DFT results

PET-OMat-S (machine-learned potential) gives tetragonal AgCo2Hf [P4/mmm] a highest zone-centre vibration of the computed cell of 235.8 cm⁻¹.